rutile GeO2 [P42/mnm], N on O's site next to N on O's site, charge +2, C1 symmetry, further mode above the host's phonon bands: the highest of 2, largest on an O with 3 Ge as neighbours by r2SCAN => harmonic wavenumber 969 cm-1
α-cristobalite SiO₂(101) surface with 4.9 single silanol groups per nm², band of the Si-O stretch of OH bonded to Hf and Si (one mode per cell) at the reacting site after the step O-HfBr3* + NH3 → O-HfBr2(NH2)* + HBr (earlier: HfBr4 binds at O-H and loses Br as HBr), cell covering 1.6 square nanometres by rev-vdW-DF2 (remark: such values missed their lab check in r2SCAN+rVV10; the product may have lower forms) => harmonic wavenumber 800 cm-1
cubic indium oxide, Al-N pair (AlIn–NO), charge 0, C1 symmetry, local vibrational mode: the 2nd highest of 3, in a phonon gap by r2SCAN (remark: its lab check passed, but had no case like this) => harmonic wavenumber 277 cm-1, harmonic wavenumber (¹⁵N in place of ¹⁴N at the defect's N) 276 cm-1
bare molybdenum (110) substrate, band of the symmetric Mo-C stretch of C bonded to three Mo, O and Ru (mixed with the antisymmetric Ru-C stretch of C bonded to three Mo, O and Ru; the lower in wavenumber of 2 such; one mode per cell) at the reacting site after the step Ru(dmbd)(CO)3 → Ru(dmbd)(CO)2* + CO* (dmbd = 2,3-dimethylbutadiene), cell covering 1.1 square nanometres by r2SCAN+rVV10 (remark: such values missed their lab check in r2SCAN+rVV10; the product may have lower forms) => harmonic wavenumber 541 cm-1, harmonic wavenumber with D in place of H 541 cm-1
C-type yttrium oxide, N-Si pair (NO–SiY), charge +4, C1 symmetry, local vibrational mode: the 3rd highest of 6 by PBEsol at r2SCAN's lattice (remark: its lab check passed, but had no case like this) => harmonic wavenumber 844 cm-1
bare tungsten (110) substrate, band of the twist of CH2 bonded to C and Ru (mixed with the rock of CH2 bonded to C and Ru; 2 modes per cell) at the reacting site after the step Ru(dmbd)(CO)3 → Ru(dmbd)(CO)2* + CO* (dmbd = 2,3-dimethylbutadiene), cell covering 1.1 square nanometres by rev-vdW-DF2 (remark: such values missed their lab check in r2SCAN+rVV10; the product may have lower forms) => harmonic wavenumber (intensity-weighted mean) 752 cm-1
bare iridium (111) substrate, band of the skeletal bend at CH bonded to two C and Pt (mixed with the skeletal bend at C bonded to three C; the higher in wavenumber of 2 such; one mode per cell) at the reacting site after the step Pt(MeCp)Me3 → Pt(MeCp)Me2* + Me*, cell covering 1.0 square nanometres by PBEsol (remark: such values missed their lab check in r2SCAN+rVV10; other bonds also changed, which the equation doesn't show; the product may have lower forms) => harmonic wavenumber 551 cm-1
Ru(0001), with a quarter layer of O in hcp hollows (2×2), band of the symmetric Si-C stretch of CH3 bonded to Si (one mode per cell) at the reacting site after the step SiMe3(NMe2) → SiMe3* + NMe2*, 1.0 nm² cell by r2SCAN+rVV10 (remark: such values missed their lab check in r2SCAN+rVV10; the product may have lower forms) => harmonic wavenumber 624 cm-1, harmonic wavenumber with D in place of H 554 cm-1
otherwise chlorine-saturated 2×1 germanium (001) surface, band of the umbrella of SiH3 bonded to Ge (one mode per cell) at the reacting site after the step SiH4(g) → SiH3* + H* (at the two atoms of one dimer (bare Ge and bare Ge)), cell covering 2.6 square nanometres by r2SCAN+rVV10 (remark: the product may have lower forms) => harmonic wavenumber 838 cm-1, harmonic wavenumber with D in place of H 619 cm-1
otherwise hydrogen-saturated 2×1 silicon (001) surface, band of the antisymmetric Si-C stretch of C bonded to four Si (mixed with the rock of SiH3 bonded to C; the higher in wavenumber of 2 such; 2 modes per cell) at the reacting site after the step Si2H6(g) → SiH3* + SiH3* (at the two atoms of one dimer (bare Si and bare C)), cell covering 2.4 square nanometres by rev-vdW-DF2 (remark: the product may have lower forms) => harmonic wavenumber (intensity-weighted mean) 693 cm-1
bare Si₀.₂₅Ge₀.₇₅(001)-2×1, band of the wag of BH2 bonded to Si (one mode per cell) at the reacting site after the step BH3(g) → BH2* + H* (at the two atoms of one dimer (bare Si and bare Si)), cell covering 2.5 square nanometres by rev-vdW-DF2 (remark: the product may have lower forms) => harmonic wavenumber 814 cm-1
wurtzite GaN [P63mc], Li on Ga's site next to Sc on Ga's site, charge -2, Cs symmetry, local vibrational mode: the 3rd highest of 9, mostly of atoms other than the defect's Li by RPBE at r2SCAN's lattice (remark: may lie within the host's longitudinal optical band) => harmonic wavenumber 736 cm-1